rigid-ion Morse (force field) gives cubic barium monoxide in F-43m a volume of 28.6 Å³/atom. r2SCAN predicts that rhombohedral Co4P4SeS3 in R3 (+2.4% biaxial strain in the (10-10) plane) has a volume of 14.0 Å³/atom. PET-OMat-S (machine-learned potential) predicts that orthorhombic Ca4MgTe5 (calcium magnesium telluride) in Immm (+2% biaxial strain in the (001) plane) has a volume of 32.4 Å³/atom. r2SCAN+SOC predicts that orthorhombic CuZn2Ga intermetallic in Pmm2 has a volume of 13.8 Å³/atom. rVV10 gives monoclinic AsPTe3 in Cm a volume of 29.4 Å³/atom. vdW-DF3-opt1 gives tetragonal ZrIr2Ga intermetallic in P4/mmm a volume of 15.7 Å³/atom. PET-OMat-S (machine-learned potential) gives AgCu2Al in Pmm2 a volume of 14.0 Å³/atom. HSE06+D3 predicts that trigonal ZrAs2O6F2 in P-3m1 (at 8 GPa) has a volume of 12.0 Å³/atom. optPBE-vdW gives orthorhombic Zn3Al intermetallic in Cmmm a volume of 15.9 Å³/atom. vdW-DF3-opt1 predicts that monoclinic Ag3NbS2TeSe in Cm (+2% biaxial strain in the (001) plane) has a volume of 28.5 Å³/atom. PBEsol gives InGaAs2 in R3m a volume of 25.4 Å³/atom. PBEsol predicts that monoclinic CdHgZn2S4 (cadmium mercury zinc sulfide) in Cm has a volume of 22.0 Å³/atom.